First-principles data

PBE gives the lanthanum scandium lutetium oxide La2ScLuO6 in Pm, no. 6 ([001] axis strained uniaxially by +1%) an average volume per atom of 15 Å³ per atom.